At the PBEsol level, Gd-doped wurtzite AlN with Gd on 33.3% of cation sites (zero pressure, single Al32Gd16N48 SQS realization, uniform (no nucleation or domain walls) switching through the layered hexagonal structure) (remark: the same calculation in r2SCAN+rVV10 missed its lab check; real films switch at far lower fields) shows an E_c (intrinsic, max. path slope, forward) of 22.6 MV/cm and an intrinsic E_c from the steepest slope of the path (backward) of 24.5 MV/cm.

According to r2SCAN+rVV10//rev-vdW-DF2, the sublimation 2 BeCl2(s) → Be2Cl4(g) (chain structure, space group Ibam, 2 formula units per primitive cell) (remark: the same calculation in rev-vdW-DF2 missed its lab check on differences between like compounds) has a vibrationless sublimation energy Δ_subE at 0 K of 162.2 kJ mol⁻¹ and an enthalpy of sublimation at 298 K of 158.3 kJ mol⁻¹.

At the optB88-vdW//rev-vdW-DF2 level, Ti(NH)I4* + H* → Ti(NH)I3* + HI* on TiN(100) (N/Ti termination) (remark: the same calculation in rev-vdW-DF2 missed its lab check; the barrier may be too low, as DFT didn't follow the whole path) shows a ΔE‡ from the separately adsorbed reactants of 1.30 eV.

At the r2SCAN+rVV10 level, a single Ru atom adsorbed on Cu(100) at a biaxial strain of −1.5% shows a nearest-neighbour distance to Cu at the saddle point for the most facile hop of 2.36 Å, a saddle-point height over the outermost atom of the clean surface, lowest-energy hopping path of 1.84 Å, a QTAIM (Bader) charge at the saddle point of the lowest-barrier hop of 0.07 e and an adatom local spin magnetic moment, magnitude, by Hirshfeld analysis at the saddle of the minimum-barrier hop of 2.62 μ_B.

At the ωB97M-V//ωB97X-D3(BJ) level, gaseous RhMeF2 (name: difluoro(methyl)rhodium) shows a Rh 4d character of the vertically ionized orbital of 67 %, a F 2p character of the vertically ionized orbital of 12 %, a C 2p character of the vertically ionized orbital of 10 %, a Rh 5s character of the vertically ionized orbital of 9 % and an rms radius of the hole orbital for vertical ionization of 1.3 Å.

According to RPBE//rev-vdW-DF2, CH2C* dissociation into CH2* and C* on the Al/Rh-terminated RhAl(110) surface (remark: not checked against measurements) has a ΔE_rxn (species adsorbed separately) of 1.66 eV.

At the PBEsol on HSE06 geometries level, the magnesium-vacancy pair (Mg(Si)–Va(N)) in β-trisilicon tetranitride in P6_3/m (charge 0, spin 1/2, on the N site with 3 Si at a mean 1.73 Å, about Cs symmetry, nucleus: N with 3 Si at 1.69 to 1.76 Å, 1.69 Å from the atom with the most spin, mean of 2 alike) (remark: this charge is never the stable one) shows a ¹⁴N isotropic hyperfine coupling constant of 4.18 MHz, a ¹⁴N anisotropic hyperfine constant b (A∥ = a + 2b) of 1.49 MHz, a quadrupolar coupling constant C_Q for nitrogen-14 of -2.14 MHz and a Voronoi spin population of the atom of 0.028 electrons.

According to r2SCAN+rVV10, monoclinic Hf0.5Zr0.5O2, space group P21/c, doped with scandium (6.25% of cation sites) and containing 1.56% compensating oxygen vacancies (coherent with the (001) plane of the polar phase at +3% biaxial strain, in its own most stable orientation, one SQS supercell (Hf15Zr15Sc2O63)) has an effective coordination number (ECN) of O of 3.4 and a d_mean(O), bond length of 2.138 Å.

According to r2SCAN+rVV10, single Mo atom on suspended single-layer 1H-WSe2 with one V_Se in the top face (remark: not checked against measurements; the top is a crossing of two electronic states; from below, a trap on the path costs more to leave) has a crossing barrier from the upper face to the lower face, with the landed adatom as initial state of 3.78 eV and an energy barrier for penetration through the sheet from below, measured from the landing site of 0.94 eV.

At the r²SCAN level, a free-standing 1.91 nm thick (110) film of IrAl in Pm-3m (9 atomic layers) shows a relaxed interlayer distance between layers 1 and 2 from the top of 2.144 Å, a relaxed interlayer distance between layers 2 and 3 from the top of 2.113 Å and a relaxed interlayer distance between layers 3 and 4 from the top of 2.113 Å.

According to r2SCAN+rVV10, single Sn atom on free-standing monolayer 1H-WS2 with a V_WS3 vacancy complex (one W and three neighbouring S, cut from the upper face) (adsorption site on approach from below) (remark: this method missed its lab check) has an out-of-plane position relative to the sheet center plane of -2.72 Å.

At the PBE0-D3(BJ)/SMD//B3LYP-D4 level, the hydrolytic cleavage of the Si-O bond in aqueous Si(CH3)2(OH)-OSiH3 (a cluster representing a low-k OSG dielectric) (3 additional explicit water molecules, pure water, associative mechanism) (remark: this method missed its lab check) shows a Gibbs free energy barrier at 25 °C (largest rise from the reactants or any preceding minimum) of 124.5 kJ mol⁻¹ and a log10(k_Eyring/s⁻¹) per bond at 25 °C in pure water of -9.0.

According to ωB97M-V/SMD//B3LYP-D4, the intermediate in the aqueous oxidation of the Si-Si bond of SiH2(OH)-SiH2BH3⁻ (a cluster model of boron-doped silicon) by H2O2 (3 further explicit waters, etchant at 1 mol/L, multistep oxidation; at this point: adduct) has a Wiberg index of the scissile Si–Si bond to the leaving group of 0.91, an IAO atomic charge at the Si centre of 0.87 e and an intrinsic atomic orbital (IAO) charge of the departing silicon of 0.29 e.

At the r²SCAN level, monoclinic (P21/c) Hf0.5Zr0.5O2 with Cr on 6.25% of the cation sites and compensating vacancies on 1.56% of the O sites (stress-free, one quasi-random Hf15Zr15Cr2O63 cell) (remark: not checked against measurements) shows a relative energy with respect to the ferroelectric Pca2_1 phase of -52.7 meV per formula unit.

At the optB88-vdW//rev-vdW-DF2 level, *NHNH → *NHN + *H over Rh(111) (remark: not checked against measurements) shows a ΔE_rxn (species adsorbed separately) of -0.17 eV.

According to PBEsol + Boltzmann transport with a constant relaxation time, BaMgGe in P4/nmm (geometry optimized at the r²SCAN level) (remark: the same calculation in r2SCAN missed its lab check on Hall coefficients for a constant mean free path; the mean Hall coefficient's sign depends on the scattering that is assumed; so anisotropic that a polycrystal's value can lie far from the mean) has an ordinary Hall coefficient R_0 at 295 K in a weak field parallel to a (negative for electron-like carriers) of -11.1 ×10⁻¹⁰ m³/C, a normal Hall coefficient at 295 K in a weak magnetic field parallel to c (negative for n-type conduction) of 15.3 ×10⁻¹⁰ m³/C and a direction-averaged ordinary low-field Hall coefficient R_H at 295 K (negative for electrons) of -2.29 ×10⁻¹⁰ m³/C.

According to rev-vdW-DF2, Ni(111) with adsorbed COOH has an adsorbate net charge from Bader charge analysis of -0.32 e, a ΔWF on adsorption, 0.85 nm² per adsorbate of 0.08 eV and a wavenumber of the stiffest harmonic adsorbate mode of 3544 cm-1.

According to r2SCAN+rVV10, InMe3 adsorbed on a free monolayer of h-BN (associative (non-dissociative) adsorption at 0.74 nm⁻²) has a shortest adsorbate-surface In(ads)···N(surf) contact (non-bonded) of 2.93 Å.

At the r²SCAN level, an Si atom inserted into amorphous W2C (initially placed in the largest voids and relaxed, averaged over sites) (remark: this method missed its lab check; a learned potential made the glass; the glass settled further at some sites; other atoms move most in some hops; single hops understate the barrier to diffusion) shows a lowest barrier for a single hop of 1.83 eV and a solution energy at the saddle point of the lowest-barrier hop, relative to bulk Si of 2.16 eV.

At the r²SCAN level, an O atom (bonded to 2 In and 2 Ga; 3.65 Å from the defect) at interstitial H (charge +1; as a hydroxyl; nearest metals In at 2.5 Å, In at 2.6 Å, Ga at 2.6 Å, In at 2.6 Å and In at 2.7 Å) in amorphous In-Ga oxide (In:Ga = 2:1) (remark: not checked against measurements; a learned potential made the glass; without the cell's charged background, about 0.2 eV higher per unit of positive charge; with the core hole its sign may differ) shows an O 1s binding energy shift in the initial-state approximation, relative to the O mean in the pristine film of 0.14 eV and an initial-state ΔBE(O 1s) vs. the same atom without the defect of 0.05 eV.

According to rev-vdW-DF2, the reaction Sc(N(CH3)2)2* → Sc(N(CH3)2)* + N(CH3)2* on Al/Sc-terminated Al3Sc(111) (remark: this method puts whole depositions too far uphill) has a ΔE_rxn (species adsorbed separately) of 0.63 eV.

According to HSE06 on r2SCAN+rVV10 geometries, Sc,F-codoped polar orthorhombic HfO2 (Pca2₁) with Sc on 3.12% of cation sites and F on 1.56% of anion sites (no applied stress, one quasirandom Hf31ScO63F supercell, single-domain homogeneous reversal, Pbcm-mediated, O crossing from one side of the cation planes to the other) has a calculated E_g (at the transition state) of 5.88 eV.

According to PBEsol ΔSCF on r2SCAN+rVV10 geometries, a C atom (in C2H6N; bonded to 3 H and N; one of 2 alike) of the adsorbed product of the step SiMe2(NMe2)2 → SiMe2(NMe2)* + NMe2* on bare α-Al2O3(0001) (coverage 0.73 per nm²) (remark: not checked against measurements; the product may have lower forms) has a ΔBE(C 1s) relative to C bonded to 3 H and 1 N in Me2Si(NMe2)2(g) of -1.34 eV.

At the r2SCAN+rVV10 level, the reaction O-Ti(OiPr)3* + H2O → O-Ti(OH)(OiPr)2* + iPrOH (co-reactant's ligand exchange; following O-H* + Ti(OiPr)4 → O-Ti(OiPr)3* + iPrOH; the grafted Ti is bonded to one O and one OH of the surface) on anatase TiO2(001) with a terminal hydroxyl coverage of 4.7 OH/nm² (A = 1.28 nm² per surface cell) (remark: other bonds change too; the saddle covers only a later part of the step) shows a q_B(reacting Ti, TS) of 2.30 e.